DFT results

As2Se2S (C2/m) by HSE06+D3 => magnetic moment per atom 0.0 Bohr magnetons per atom
Zr6NiBi2 (P-62m) by DFT (r2SCAN) => magnetic moment per atom 0.0 Bohr magnetons per atom
Zr6CN3 (R3) by vdW-DF-cx => magnetic moment per atom 0.0 Bohr magnetons per atom
BaBe2(BO3)2 (Fddd) by DFT (r2SCAN) => magnetic moment per atom 0.0 Bohr magnetons per atom
Ag3Pb2Cl7 (Cmc2_1) by r2SCAN+rVV10 => magnetic moment per atom 0.0 Bohr magnetons per atom
tokyoite (Ba2MnV2O8(OH)) by r2SCAN+U (remark: the magnetic order is undecided) => magnetic moment per atom 0.3 Bohr magnetons per atom
Fe3Pt4Ga (P4/mmm) by DFT (r2SCAN) => magnetic moment per atom 1.4 Bohr magnetons per atom
Ca2AgIn (Pmma) by DFT (r2SCAN) => magnetic moment per atom 0.0 Bohr magnetons per atom
Sc3SiTe2 (C2/m) by r2SCAN+rVV10 => magnetic moment per atom 0.0 Bohr magnetons per atom
Pr2Tb3Ga4 (P2_1/c) by r2SCAN+rVV10 (remark: 4f moments left out) => magnetic moment per atom 0.0 Bohr magnetons per atom
In3VO6 (R3) by r2SCAN+U => magnetic moment per atom 0.0 Bohr magnetons per atom
BaZr2O5 (Cmcm) by DFT (r2SCAN) => magnetic moment per atom 0.0 Bohr magnetons per atom
Zn5Te4S (R3m) by DFT (r2SCAN) => magnetic moment per atom 0.0 Bohr magnetons per atom
zirconium monobromide (R-3m) by r2SCAN+D4 => magnetic moment per atom 0.0 Bohr magnetons per atom
Mg3MoN4 (Pmn2_1) by r2SCANh => magnetic moment per atom 0.0 Bohr magnetons per atom
Y4SbSe3 (I4/mmm) by DFT (r2SCAN) => magnetic moment per atom 0.0 Bohr magnetons per atom
CuMnVO4 (Cmcm) by r2SCANh => magnetic moment per atom 0.0 Bohr magnetons per atom
CoCuAl3 (P3m1) by DFT (r2SCAN) => magnetic moment per atom 0.0 Bohr magnetons per atom
MgZnTeSe (R3m) by hybrid DFT (HSE06) => magnetic moment per atom 0.0 Bohr magnetons per atom
Zn2Si2As3P (C2) by HSEsol => magnetic moment per atom 0.0 Bohr magnetons per atom
Ti4VN4 (I4/m) by DFT (r2SCAN) => magnetic moment per atom 0.2 Bohr magnetons per atom
GdHI2 (P6_3/mmc) by r2SCAN+rVV10 (remark: the magnetic order is undecided) => magnetic moment per atom 0.0 Bohr magnetons per atom
MgSi16O32 (P2/m) by DFT (r2SCAN) => magnetic moment per atom 0.0 Bohr magnetons per atom
Zr3Co3Al (Cmcm) by DFT (r2SCAN) => magnetic moment per atom 0.0 Bohr magnetons per atom
CuZnBeInSe4 (I-4) by r2SCAN+rVV10 => magnetic moment per atom 0.0 Bohr magnetons per atom
YMgCu4 (F-43m) by DFT (r2SCAN) => magnetic moment per atom 0.0 Bohr magnetons per atom
CoNi (R-3m) by DFT (r2SCAN) => magnetic moment per atom 1.3 Bohr magnetons per atom [expt.: Co0.5Ni0.5 (alloy, Fm-3m): saturation moment per atom = 1.14 μB]
LiNb8O10 (I4_1/amd) by DFT (r2SCAN) => magnetic moment per atom 0.0 Bohr magnetons per atom
K2Er2B2SeO10 (P2_1/c) by DFT (r2SCAN) (remark: 4f moments left out) => magnetic moment per atom 0.0 Bohr magnetons per atom
ScZr4N4 (C2/m) by DFT (r2SCAN) => magnetic moment per atom 0.0 Bohr magnetons per atom
BIBO (bismuth triborate) by DFT (r2SCAN) => magnetic moment per atom 0.0 Bohr magnetons per atom
YAlCO (P63mc) by r2SCAN+rVV10 => magnetic moment per atom 0.0 Bohr magnetons per atom